Computed values

Within HSE, the Si_Hf-Oᵢ associate in o-HfO₂ [Pca2₁] (charge +1, spin 1/2, about C1 symmetry, nucleus: Si with 6 O at 1.72 to 1.89 Å, part of the defect, 1.81 Å from the atom with the most spin) (remark: the electron may be partly the host's own; the isotropic part lacks core polarization) is found to have a principal ²⁹Si hyperfine value (smallest in size) of 14.3 MHz, a principal ²⁹Si hyperfine value (middle in size) of 16.5 MHz and a principal ²⁹Si hyperfine value (largest in size) of 17.0 MHz.
Within r²SCAN+rVV10, one N2 molecule in amorphous SiO_x (x = 1.75) in a supercell of composition Si₄₀O₇₀ (at one cell's bottleneck, in a ring of 7 Si and 7 O atoms, centred 1.96 Å from the nearest atom of the undisturbed glass, closest contact N to O 2.54 Å, at the transition state) (remark: the glass is a bond-switching model) is found to have a harmonic wavenumber of the guest with the glass held still (highest mode) of 2480 cm-1, a harmonic wavenumber of the guest with the glass held still (2nd highest mode) of 290 cm-1, a harmonic wavenumber of the guest with the glass held still (3rd highest mode) of 260 cm-1, a harmonic wavenumber of the guest with the glass held still (4th highest mode) of 180 cm-1 and a harmonic wavenumber of the guest with the glass held still (5th highest mode) of 140 cm-1.
Ge-substituted AlAs (F-43m, 3.12% Ge occupancy on the As site, 6.8×10²⁰ cm⁻³) (non-SOC calculation, ordered array of neutral impurities, host at its undoped r2SCAN lattice constants) was studied in r²SCAN (remark: the same calculation in HSE06 missed its lab check), where its optical effective mass (undoped host with as many holes in rigid bands) equals 0.552 m_e and its unscreened plasma energy (undoped host with as many holes in rigid bands) equals 1.31 eV.
monoclinic CoGe ((101)-oriented single crystal, current direction [010], completely diffuse boundary scattering at the surfaces) was studied in r²SCAN + a Boltzmann size-effect model (remark: not checked against measurements; its bulk resistivity comes from a calculation that missed its lab check), where its thin-film resistivity at 295 K (5 nm thick) equals 8.42 μΩ cm, its thin-film resistivity at 295 K (10 nm thick) equals 7.26 μΩ cm and its thin-film resistivity at 295 K (20 nm thick) equals 6.69 μΩ cm.